{"formula": "Nb2Cr3Ru", "sg": "R-3m", "xc": "DFT-LDA", "density of states within about 0.2 eV of the Fermi energy [states/eV per atom]": 1.548}